clean Ir(111), surface Ir atom (bonded to 9 Ir, and to Cl of the adsorbate; 0.1 Å above the adsorbate-free surface's top heavy atom; one of 3 alike) beside intact adsorbed SiHCl3, at a coverage of 0.98/nm² / r²SCAN+rVV10 (remark: partly dissociated, with a bond stretched by over 18%; at best metastable, as a reacted form is lower) / min. Ir-Ir bond distance: 2.68 Å / longest Ir-Ir bond distance: 2.79 Å / length of the Ir-Cl bond to the adsorbed species: 2.42 Å